{"compound": "LaY2Fe2Ni7", "space_group": "C2", "method": "DFT (PBEsol)", "spin polarisation near the Fermi level [%]": -41.13, "largest spin moment on one atom [μB]": 2.259, "energy of mixing from LaY2Ni9 and LaY2Fe9 in the R-3m structure [meV/atom]": 20.14}
{"compound": "MgRuIrSn", "space_group": "F-43m", "system": "(110) surface, 4.4 Å film", "method": "SG4", "calculated band gap [eV]": 0.00}
{"compound": "Ge2SeTe", "system": "2D slab, +0.75% in-plane biaxial strain", "method": "DFT (PBEsol)", "lattice constant a [Å]": 4.080, "lattice constant b [Å]": 4.215, "height between the outermost atoms [Å]": 2.821}
{"compound": "Ba2NH", "space_group": "R3m", "system": "O substituting for N, 1 in 7", "method": "HSE06 hybrid DFT", "remark": "doubtful: it includes the strain energy of another functional's geometry", "substitution energy [eV]": -3.31}
{"compound": "triclinic ZnN6", "space_group": "#1", "method": "HISS", "calculated widest gap near the Fermi level [eV]": 5.884, "calculated gap between filled and empty levels [eV]": 5.884}
{"compound": "eta2-AlCu", "space_group": "C2/m", "system": "In substituting for Cu (site 3 of 3), 1 in 15", "method": "r2SCAN+SOC", "density of states within about 0.4 eV of the Fermi level [states/eV per atom]": 0.219}
{"compound": "tetragonal InGa3", "space_group": "#139", "method": "DFT (PBEsol)", "volume [Å³/atom]": 19.8}
{"compound": "tetragonal WCo2Al", "space_group": "#123", "system": "Mo substituting for W (Mo(W)), sublattice concentration 1/8", "method": "HSE03", "density of states within about 0.4 eV of the Fermi level [states/eV per atom]": 0.259}